Compound & Case & Theory & Remark & Result \\
\hline
OH-covered wurtzite CoO(0001) (5.7 bridging OH/nm²) as a model for the native oxide on Co & HfI4 adsorbed, 1.40 nm² supercell & r2SCAN+rVV10 & includes a rearrangement of the surface & closest approach of the molecule's Hf to any surface O atom 1.88 Å; closest approach of the molecule's I to any surface Co atom 2.63 Å; maximum Hf-I bond strain in the molecule on adsorption 14 %; sum of the Bader net atomic charges over the adsorbed molecule -0.08 e \\
clean Cu(111) & reaction RuCpEt(CO)2 → Ru(C5H5)Et(CO)* + CO* (RuCpEt(CO)2 = dicarbonyl(cyclopentadienyl)(ethyl)ruthenium) at a full inhibitor layer of butanethiol (bound by BuSH → C4H9S* + ½ H2; 6.1 per nm²), less one molecule per cell,, 1.48 nm² slab cell, gas phase at 10 Pa & transition-state theory on optB88-vdW//r2SCAN+rVV10 & not checked against measurements; with estimated vibrations & Arrhenius activation energy of the surface reaction starting from the adsorbed state at 250 °C 3.03 eV; lg(k/s⁻¹) for the reaction starting from the adsorbed state, 250 °C -17.0; log10 of the back-reaction rate constant in s⁻¹ at 250 °C 10.3; log₁₀ of the forward reaction rate per surface site (s⁻¹) at 250 °C, back reaction ignored -24.8 \\
a-HfO$_2$ surface covered with fluorine at 6.7 atoms/nm² & Mo(CO)6 adsorbed, 1.19 nm² supercell & HSE06-D3(BJ)//r2SCAN+rVV10 & not checked against measurements; includes a rearrangement of the surface; one patch of a glass that a learned potential made; the slab has a lower form & E$_{ads}$ of the molecule (negative = bound) -0.99 eV \\
Ru(0001) with a (2×2) overlayer of 0.25 ML O in hcp hollow sites & reaction Ru(tmm)(CO)3 → C7H5O3Ru* + H* (by C-H scission, on the surface's metal atoms; Ru(tmm)(CO)3 = tricarbonyl(trimethylenemethane)ruthenium) at a full inhibitor layer of aniline (bound by aniline → C6H6N* + ½ H2; 4.0 per nm²), 1.76 nm² supercell & r2SCAN+rVV10 & not checked against measurements; an unconfirmed saddle; includes a rearrangement of the surface; the inhibitors move aside, over an unknown barrier & transition-state energy relative to the separated reactants 1.59 eV; activation barrier from the adsorbed state 2.13 eV; ΔE$_{TS}$ = E$_{TS}$(with inhibitor) − E$_{TS}$(without inhibitor), best site on each surface 3.71 eV \\
pristine (100) surface of TiN & reaction [C5H4N]* + Mo(CO)6 → [C5H4N]Mo(CO)5* + CO at a full inhibitor layer of pyridine (bound by pyridine → C5H4N* + ½ H2; 4.5 per nm²), 1.78 nm² slab cell, gas phase at 10 Pa & transition-state theory on rev-vdW-DF2//r2SCAN+rVV10 & not checked against measurements; from a constrained structure, not a true saddle; its electronic state is in doubt; the final products' energy is unknown; with estimated vibrations & log10 of the site-normalized net reaction rate in s⁻¹ at 150 °C, with competing channels neglected -64.6; log10 of the site-normalized net reaction rate in s⁻¹ at 250 °C, with competing channels neglected -52.6; log10 of the site-normalized net reaction rate in s⁻¹ at 350 °C, with competing channels neglected -44.4 \\
amorphous Ta2O5 with 4.7 OH per nm² & (1,3-cyclohexadiene)(p-cymene)ruthenium adsorbed, 1.27 nm² cell & rev-vdW-DF2//r2SCAN+rVV10 & not checked against measurements; one patch of a glass that a learned potential made; the slab has a lower form & E$_{ads}$ of the molecule (negative = bound) -1.20 eV \\
clean W(110) & MoCl5 adsorbed on a full inhibitor layer of aniline (bound by aniline → C6H6N* + ½ H2; 2.7 per nm²), less one molecule per cell,, 1.48 nm² supercell & optB88-vdW//r2SCAN+rVV10 & not checked against measurements & E$_{ads}$ of the molecule (negative = bound) -4.56 eV \\
bare cubic TaN(100), distorted & reaction Ru(chd)(CO)3 → Ru(chd)(CO)2* + CO* (Ru(chd)(CO)3 = tricarbonyl(1,3-cyclohexadiene)ruthenium), 1.54 nm² supercell & optB88-vdW//r2SCAN+rVV10 & r2SCAN+rVV10 missed its lab check on barriers; a structure isn't fully relaxed; its electronic state is in doubt; the ideal slab's distortion is peculiar to this cell; the saddle may be that of another motion & activation barrier from the adsorbed state 0.67 eV; transition-state energy relative to the separated reactants -2.22 eV \\
a-SiO$_2$ with a surface OH coverage of 4.1 per nm² & reaction O-H* + MoCl5 → O-MoCl4* + HCl at a full inhibitor layer of phenol (bound by phenol + OH* → C6H5O* + H2O; 4.1 per nm²), less one molecule per cell,, 1.45 nm² supercell & r2SCAN+rVV10 & not checked against measurements; one patch of a glass that a learned potential made; the slab has a lower form & transition-state energy relative to the separated reactants 1.58 eV; activation barrier from the adsorbed state 2.31 eV; ΔE$_{TS}$ = E$_{TS}$(with inhibitor) − E$_{TS}$(without inhibitor), best site on each surface 1.99 eV; energy of the adsorbed products relative to the separated reactants 1.25 eV; reaction energy from the separated reactants to the separated products 1.05 eV \\
O-Ru(EtCp)*-modified a-Al$_2$O$_3$ (7.2 OH per square nanometre), the chemisorbed product of O-H* + Ru(EtCp)(dmpd) → O-Ru(EtCp)* + Hdmpd & H2 adsorbed, 1.11 nm² supercell & ωB97M-V//r2SCAN+rVV10 & not checked against measurements; a bond of the adsorbed molecule is much longer than in the gas; one patch of a glass that a learned potential made; the slab has a lower form & E$_{ads}$ of the molecule (negative = bound) -0.21 eV \\
Mo(110) with a (2×1) overlayer of 0.5 ML O in threefold hollow sites & reaction Hf(NMe2)4 → C8H23HfN4* + H* (by C-H scission, on the surface's metal atoms; Hf(NMe2)4 = tetrakis(dimethylamido)hafnium) at a full inhibitor layer of aniline (bound by aniline → C6H6N* + ½ H2; 3.9 per nm²), less one molecule per cell,, 1.82 nm² supercell & rev-vdW-DF2//r2SCAN+rVV10 & not checked against measurements & transition-state energy relative to the separated reactants -0.18 eV; activation barrier from the adsorbed state 0.55 eV; ΔE$_{TS}$ = E$_{TS}$(with inhibitor) − E$_{TS}$(without inhibitor), best site on each surface 1.85 eV; energy of the adsorbed products relative to the separated reactants -0.46 eV \\
β-Si3N4(0001) with 6.0 OH and 6.0 NH per nm², carrying the product of O-H* + Ru(PhEt)(Et-chd) → O-Ru(PhEt)(Et-chd·H)* & H2 adsorbed, 1.50 nm² supercell & ωB97M-V//r2SCAN+rVV10 & not checked against measurements; the slab has a lower form & E$_{ads}$ of the molecule (negative = bound) -0.09 eV \\
bare Ta(110) & bis(ethylcyclopentadienyl)ruthenium adsorbed, 1.23 nm² cell, gas at 10 Pa & transition-state theory on r2SCAN+rVV10 & the adsorbed molecule has a nearly broken bond & base-10 logarithm of the equilibrium fractional coverage of the intact adsorbate at 250 °C, without reactions 0.0 \\
amorphous MoO3 with 4.1 OH per nm² (a model of molybdenum's native oxide), carrying the product of Mo(cht)(CO)3 → Mo(cht)(CO)2* + CO & reaction Mo(cht)(CO)2* + H2 → MoH(cht)(CO)2* + H* (with that H on an atom that held the fragment), 1.46 nm² supercell & rev-vdW-DF2//r2SCAN+rVV10 & not checked against measurements; one patch of a glass that a learned potential made; the precursor's own reaction is doubtful; the reference surface relaxed to a lower form; the surface rearranged as it relaxed & energy of the adsorbed products relative to the separated reactants 0.03 eV \\